beta-Si3N4 (P63/m), Sc on Si's site, charge -1, no free-carrier scattering, averaged over directions
functional: HSE06 (partly with r2SCAN force constants) + T-matrix and Boltzmann transport
remark: the same calculation in r2SCAN missed its lab check on dopants that give free carriers; the defect's scattering is probably a little low; rough, as it's largely extrapolated to long waves; this method makes the pure crystal's conductivity far too high
300 K lattice thermal conductivity at a defect density of 1E21 cm-3: 30.9 W/m·K

ZnO, substitutional platinum on the zinc site (PtZn), charge q = +2, electron spin 1, symmetry ≈ C_3v
functional: DD-PBE0 on HSE06 geometries
remark: the ground state is unsure
net unpaired spin on all oxygen atoms combined: 0.89 electrons
net unpaired spin on all platinum atoms combined: 1.06 electrons
net unpaired spin on all zinc atoms combined: 0.05 electrons